First-principles data

Compound; Symmetry; System; experiment; Method; Calculated smallest direct gap [eV]
rocksalt SrO; Fm-3m, cubic; -0.5% (111) biaxial strain; unstrained SrO (NaCl structure, Fm-3m): smallest direct gap = 5.79 eV (2 K, at X); HSE06@PBE; 5.081
InAlN2; P3m1, trigonal; -; Al0.5In0.5N (alloy, wurtzite, P63mc): optical gap = 2.56 eV (film, sputtered on sapphire, degenerate n-type 10^20-10^21 cm-3, Burstein-Moss shifted); GW (G₀W₀@PBE); 1.661
B1 MgS; -; uniaxially strained by +1.5% along [110]; -; HSE06@PBE; 4.780
NaMgAs; P4/nmm, tetragonal; +1% (001) biaxial strain; -; GW (G₀W₀@PBE); 1.844